Calculations on decomposition of adsorbed CH<sub>2</sub>NC to adsorbed CH<sub>2</sub> and adsorbed CN on the Mo(110) surface with rev-vdW-DF2 (remark: not checked against measurements) yield a reaction energy at infinite separation of the adsorbed species of -1.16 eV.
With HSE06-D3(BJ) on r²SCAN+rVV10 geometries, we obtain for a lone N atom on a substrate-free monolayer of hexagonal BN with one vacant B site (remark: barely checked against measurements) a binding energy at the most stable site (relative to the free atom, positive if bound) of 8.60 eV, an energy relative to ½ N2 (at its deepest site) of -3.73 eV and an energy relative to an adatom on the pristine sheet (at its deepest site) of -8.40 eV.
Calculations on P on Ga's site in zinc-blende GaAs (space group F-43m) (in its lowest form at each charge) with DD-r²SCAN yield a relaxation volume in charge state +1 with the Fermi level at the valence band maximum of 3.2 Å3, a relaxation volume in charge state +1 with the Fermi level at the conduction band minimum of 21.5 Å3, a linear strain dependence of the formation energy under in-plane biaxial tension on (001), defect charge +1, Fermi level pinned at the valence band edge of -17 meV/% and a ∂E<sub>form</sub>/∂ε for [110] uniaxial loading with free lateral relaxation, tensile strain positive, charge +1, Fermi energy at the VBM of -8 meV/%.
With ωB97X-D3(BJ), we obtain for gaseous CuCp(OH2) (name: aqua(cyclopentadienyl)copper) a minimum center–ligand bond length r(Cu–C) of 2.210 Å, a center-to-ligand d<sub>max</sub>(Cu–C) of 2.224 Å, a copper–oxygen distance of 2.026 Å and a Cp–Cu–O bond angle of 178 deg.
With ωB97M-V//ωB97X-D3(BJ), we obtain for the gas-phase dissociation Rh(OMe)⁺ (rearranged) → Rh⁺ + OCH3 (remark: not checked against measurements; an atom's spin-orbit lowering may be too small) a dissociation energy (T = 0 K) of 2.76 eV.
With r²SCAN+rVV10 + harmonic transition-state theory on rescaled r²SCAN geometries and vibrations, we obtain for P migration by the interstitial mechanism in RuAl (space group Pm-3m) (remark: not checked against measurements; most of the impurity would be trapped at vacancies, so a measured diffusivity would be lower) a common logarithm of the diffusion constant in m² s⁻¹ at 100 °C of -10.9, a common logarithm of the diffusion constant in m² s⁻¹ at 400 °C of -8.9, a common logarithm of the diffusion constant in m² s⁻¹ at 800 °C of -8.0, an activation energy for diffusion from the Arrhenius slope at 400 °C of 0.34 eV and a base-10 logarithm of the Arrhenius prefactor for diffusion in m²/s at 400 °C of -6.4.
With ωB97M(2)//PBE0-D3(BJ), we obtain for gaseous IrF6 a quartet-to-broken-symmetry-doublet energy difference of 48.1 kJ mol⁻¹.
With r²SCAN+rVV10, we obtain for initially bare Al(110), after adsorbing 2.2 Cl per nm² (0.90 nm² cell) an initial mean Bader charge of surface Al later bonded to 1 added Cl of -0.07 e, a mean QTAIM (Bader) atomic charge of surface Al in the modified surface, 1 added Cl attached of 0.82 e, an initial mean bond distance to back-bonded Al neighbors, intact bonds, for surface Al that takes up 1 added Cl of 2.789 Å and a mean bond distance from surface Al carrying 1 added Cl to its back-bonded Al neighbours, intact bonds, after modification of 2.852 Å.
With rev-vdW-DF2, we obtain for a substitutional Co atom in the top layer of Ir(111) a h_Co above the clean-surface top atomic plane of -0.06 Å, an off-site displacement of Co of 0.06 Å, a nearest-neighbor Co–Ir distance of 2.62 Å, a Bader net atomic charge Q(Co) of 0.39 e, a change in the slab's magnetic moment of 1.7 μB and a maximum displacement of the host atoms of 0.02 Å.
Calculations on a F interstitial defect in diamond (C) (defect charge of +1) with PBEsol (remark: from a small supercell, whose images affect the defect strongly; rough, as an atom is too loosely held to be harmonic) yield a stretching force constant between fluorine and each of its 2 nearest carbon atoms of 28.5 eV/Å² and a k<sub>stretch</sub>(F–C) for the 3rd–4th nearest C of 16.1 eV/Å².
With HSE06, we obtain for a P interstitial defect in alpha-Sb<sub>2</sub>Te<sub>3</sub> (remark: a lower state may be missing; this method missed its lab check) a highest thermodynamically stable charge state of 0.00 e and a lowest stable charge state of -1 e.
Calculations on perovskite-type SrTiO<sub>3</sub> ((110) film clamped to the lattice of CaRuO3, space group Imm2, pseudocubic axes a ≤ b, single domain at 0 K and fixed strain) with PBEsol (remark: the same calculation in r2SCAN+rVV10 missed its lab check; functionals disagree on whether it's polar; seems to include a switch that may be irreversible; the cell is polar, so this may be a frozen ferroelectric's response; omits the quantum motion that keeps real SrTiO3 non-polar) yield a secant permittivity along the film normal between ±1 MV/cm of 268, an out-of-plane ΔP at 1 MV/cm (stiffer polarity) of 11.82 μC cm⁻² and a volumetric energy storage density (ESD) at 1 MV/cm across the film thickness in the stiffer bias polarity of 4.70 J/cm³.
Calculations on a 5-layer stack of MoS2 in AbA BcB CbC BaB AbA stacking (site order: bottom to top, uppercase = anion) with rev-vdW-DF2 (remark: not checked against measurements) yield a valence band maximum with respect to the top-surface vacuum level of -5.577 eV and a vacuum-aligned CBM (top-side vacuum reference) of -4.646 eV.
Calculations on an O atom (bonded to C; O-C 1.18 Å) of intact adsorbed Co(CO)3(NO) on p(2×2) asymmetric-dimer reconstruction of clean Si(100) (coverage 0.85 × 10¹⁴ cm⁻²) with r²SCAN ΔSCF on r²SCAN+rVV10 geometries (remark: not checked against measurements) yield an initial-state O 1s chemical shift referenced to C-bonded O in the free Co(CO)<sub>3</sub>(NO) molecule of -0.74 eV.
Calculations on a C self-interstitial in 3C-SiC (space group F-43m, #216) (3C polytype, charge 0, spin 1, about D2d symmetry, nucleus: Si with 4 C at 1.88 to 1.90 Å, 3.46 Å from the atom with the most spin, mean of 8 alike) with PBEsol on HSE06 geometries (remark: not a gapped ground state in this method; the isotropic part lacks core polarization) yield a Si-29 contact hyperfine constant of -1.56 MHz and an anisotropic part b of the silicon-29 hyperfine interaction (where A∥ = a + 2b) of -0.23 MHz.
With HSE06, we obtain for a Bi substitutional on Zr in ZrO<sub>2</sub> (space group Pca2<sub>1</sub>, #29) (remark: this method missed its lab check) a highest thermodynamically stable charge state of 1 e and a lowest stable charge state of -1 e.
With r²SCAN+rVV10, we obtain for the reaction Ga(CH3)3(g) → Ga(CH3)2* + CH3* (dissociative adsorption; Ga(CH3)2 goes to the P atom and CH3 to the In atom) at two bonded surface atoms (bare In and bare P) on clean (110)-oriented InP surface (1.47 nm² supercell) a zero-point correction to the barrier height measured from the adsorbed reactants of 0.01 eV, a zero-point energy correction to the transition-state energy relative to the separated reactants of 0.05 eV, a vibrational zero-point contribution to the adsorption energy ΔE<sub>ads</sub> in the pre-reaction complex of 0.04 eV and a zero-point correction to the reaction energy (from the separated reactants to the product) of 0.04 eV.
With r²SCAN-D4//rev-vdW-DF2, we obtain for gaseous GaC8ClH19N in the saturated vapor over solid Ga2(NEt2)2(tBu)2Cl2 (molecular crystal, space group P-1, 1 formula unit per primitive cell) (remark: the same calculation in rev-vdW-DF2 missed its lab check on differences between like compounds; melting and decomposition are ignored; this method overstates metal-organics' vapor pressures, on average over tenfold; a very soft mode may overstate the entropy and pressure) a mole fraction at T(P<sub>vap</sub> = 1 Torr) of 8.7e-05.
With rev-vdW-DF2//r²SCAN+rVV10, we obtain for an inhibitor layer of trimethoxy(propyl)silane (bound by Si(nPr)(OMe)3 + H* → SiC5H13O2* + CH4O) on methylated a-SiO<sub>2</sub> slab modeling SiOCH, bearing 2.8 Si-CH<sub>3</sub> groups and 1.4 OH groups per nm² (1.45 nm² supercell) (remark: r2SCAN+rVV10 missed its lab check on layers' densities and losses; another form might fill its gaps; one patch of a glass that a learned potential made; the slab may have a lower form; this layer may not form) a saturation density of molecules, until sites are exhausted or further molecules bind over 0.6 eV more weakly than the first of 0.7 molecules per nm².
Calculations on the gas-phase dissociation ScH(NHMe)2⁺ (rearranged) → Sc(NHMe)2 + H⁺ with ωB97M-V//ωB97X-D3(BJ) (remark: not checked against measurements) yield a dissociation energy (T = 0 K) of 10.13 eV.
Calculations on the reaction O-[C3H9Si]* + Hf(NMe2)4 → O-Hf(NMe2)3* + [C3H9Si]NMe2 (Hf(NMe2)4 = tetrakis(dimethylamido)hafnium) at a full inhibitor layer of (dimethylamino)trimethylsilane (bound by SiMe3(NMe2) + H* → SiC3H9* + C2H7N; 2.7 per nm²) on amorphous MoO3 with 4.1 OH per nm² (a model of molybdenum's native oxide) (1.46 nm² cell) with rev-vdW-DF2//r²SCAN+rVV10 (remark: not checked against measurements; a structure isn't fully relaxed; from a constrained structure, not a true saddle; one patch of a glass that a learned potential made) yield a TS energy relative to separated reactants of 1.58 eV and an E<sub>TS</sub> − E<sub>IS</sub>, with the adsorbed state as initial state (IS) of 2.26 eV.
Calculations on substitutional Zn at the Ta site 4.0 Å below the Al-terminated Al<sub>3</sub>Ta(110) surface with BEEF-vdW on rescaled rev-vdW-DF2 geometries (remark: the same calculation in rev-vdW-DF2 missed its lab check on pure metals) yield a ΔE<sub>sub</sub> (Zn from Zn(s), Ta to Ta(s)) of 1.88 eV.
With optB86b-vdW on r²SCAN geometries, we obtain for a Cu substitutional on Co in CoSi<sub>2</sub> (space group Fm-3m, #225) (remark: not checked against measurements) a solution energy of Cu relative to bulk Cu and bulk Co of 1.34 eV.
With B3LYP-D4/C-PCM, we obtain for the first transition state in the aqueous cleavage of the Si-N bond of Si(NHSiH3)2(OH)-NHSiH3 (a cluster model of silicon nitride) by F⁻ with NH4⁺ (3 further explicit waters, etchant at 1 mol/L, its parts already together, associative path; at this point: Si-F forms) a Si(central)–N(leaving) bond length of 1.849 Å, an unsigned wavenumber of the imaginary mode of 51 cm^-1, a Si···F distance for the bond being formed of 2.571 Å and a ∠(forming bond, bond to LG) of 72 deg.
Calculations on the reaction Y* + F* + Hhfac(g) → Y(hfac)* + HF(g) at a top Y atom (originally bonded to 3 O and 3 F) on bixbyite-structure Y<sub>2</sub>O<sub>3</sub>(111) fluorinated to 3.1 F per nm² (1.94 nm² surface cell) with r²SCAN+rVV10 (remark: not checked against measurements; a state may be metastable) yield a ligand uptake energy (negative = exothermic) of 0.10 eV.
Calculations on the reaction iPrOH → OiPr* + H* (by O-H scission; iPrOH = isopropanol) on amorphous Al<sub>2</sub>O<sub>3</sub> with 7.2 OH/nm² (1.11 nm² supercell) with r²SCAN+rVV10 (remark: one patch of a glass that a learned potential made; the slab has a lower form) yield a d<sub>TS</sub>(H–O) of the bond formed in the reaction of 1.09 Å, a d<sub>TS</sub>(O–Al) of the bond formed in the reaction of 1.81 Å, a d<sub>TS</sub>(O–H) of the bond cleaved in the reaction of 1.37 Å and a lower bound on ν<sub>imag</sub> of the transition state of 166 cm^-1.
With ωB97M-V//ωB97X-D3(BJ), we obtain for gaseous MoCpMe(CO) (name: carbonyl(cyclopentadienyl)(methyl)molybdenum) a Mo 4d weight in the excess-electron MO of the relaxed anion of 65 %, a C 2p weight in the excess-electron MO of the relaxed anion of 16 %, an O 2p weight in the excess-electron MO of the relaxed anion of 13 % and a r.m.s. radius of the attached electron's orbital in the geometry-optimised anion of 1.8 Å.
With binary-encounter-Bethe (BEB) theory on Hartree-Fock orbitals with an ωB97M-V threshold, we obtain for gaseous ZrMeCl2 (name: dichloro(methyl)zirconium) (remark: not checked against measurements; Hartree-Fock's electronic state may differ from DFT's) a total EI cross section (8 eV) of 0.0474 Å², a total EI cross section (10 eV) of 0.317 Å², a total EI cross section (12 eV) of 0.640 Å², a total EI cross section (15 eV) of 2.15 Å², a total EI cross section (20 eV) of 5.61 Å² and a total EI cross section (30 eV) of 9.82 Å².
Calculations on an isolated pair of neutral B and La atoms (lowest electronic state found) with scalar-relativistic r²SCAN yield a highest occupied molecular orbital energy at a separation of 0.45 Å of -3.11 eV, a highest occupied molecular orbital energy at a separation of 0.5 Å of -3.02 eV, a highest occupied molecular orbital energy at a separation of 0.6 Å of -2.93 eV, a highest occupied molecular orbital energy at a separation of 0.7 Å of -2.67 eV, a highest occupied molecular orbital energy at a separation of 0.8 Å of -3.32 eV and a highest occupied molecular orbital energy at a separation of 0.9 Å of -3.83 eV.
Calculations on the [001] step on the (110) surface of WSi<sub>2</sub> (C11b structure, unreconstructed, one layer high, from the vicinal (310) surface with terraces 4.5 Å wide) with LDA on rescaled PBEsol geometries (remark: such dipoles came out smaller than the few measured ones) yield a step-edge dipole p<sub>step</sub> per unit cell along the step (positive if the work function drops) of -0.351 D.
Calculations on planar-constrained hexagonal h-Al<sub>0.75</sub>Sc<sub>0.25</sub>N with 8.33% of the cations replaced by Ga (film constrained in plane to the (0001) net of the wurtzite phase, equibiaxial strain +3%, alloy modeled by one Al<sub>32</sub>Sc<sub>12</sub>Ga<sub>4</sub>N<sub>48</sub> SQS) with r2SCAN (remark: not checked against measurements) yield an a-axis lattice parameter of 3.324 Å and a lattice constant c of 4.385 Å.
With DD-r²SCAN, we obtain for a Cl substitutional on O adjacent to a Li substitutional on Ga in beta-Ga<sub>2</sub>O<sub>3</sub> (minimum-energy configuration at every charge state) (remark: the supercell may bias an open shell's anisotropy; not checked against measurements) a linear strain dependence of the formation energy under in-plane biaxial tension on (001), defect charge +1, Fermi level pinned at the valence band edge of -207 meV/% and a ∂E<sub>form</sub>/∂ε for [100] uniaxial loading with free lateral relaxation, tensile strain positive, charge +1, Fermi energy at the VBM of -80 meV/%.